DFT results

crystal  symmetry  functional  result
LiZnPS4  I-4  r²SCANh  calculated lowest direct bandgap 4.22 eV; D$_{calc}$ 2.58 g/cm³; formation energy with respect to competing phases -13 meV atom⁻¹
Ag2CO3  Pm  r2SCAN  calculated lowest direct bandgap 1.70 eV